ZrHf₂SiO₈ (I-4m2, #119), (001) in-plane biaxial strain of +1.5% / r²SCAN / electron effective mass: 0.65 m_e
Sn₄S₅Se₃ (Cm, #8), (001) in-plane biaxial strain of -1.5% / PBEsol / electron effective mass: 0.36 m_e
Ta₂O₅ (Pbam, #55) / PBE / electron effective mass: 0.72 m_e
In₂ClI (Amm2, #38), (001) in-plane biaxial strain of +3.6% / LDA (remark: doubtful: the k-points may have missed a band edge, or a crossing of bands) / electron effective mass: 0.33 m_e
MoWTe4 (P-6m2) / LDA / electron effective mass: 0.46 m_e
ZnCdSiO₄ (Imma, #74) / PBE+D3(BJ) / electron effective mass: 0.25 m_e
MgSiAs₂ (Pna2₁, #33) / r²SCAN / electron effective mass: 0.40 m_e
KH₂PO₃Te (Cm, #8) / r²SCAN / electron effective mass: 0.68 m_e
rhombohedral double perovskite TaBiBa₂O₆, (0001)-plane biaxial strain: +2%, cell clamped out of plane / PBE / electron effective mass: 0.51 m_e
GeSiO₄ (P6₃, #173), at a pressure of 9 GPa / r²SCAN / electron effective mass: 0.52 m_e
SnZn₂GeO₆ (R3, #146), (0001)-plane biaxial strain: +2.25%, cell clamped out of plane / PBE / electron effective mass: 0.17 m_e
In₂Ge₂O₇ (Fd-3m, #227), (001)-plane biaxial strain: +2%, cell clamped out of plane / r²SCAN / electron effective mass: 0.19 m_e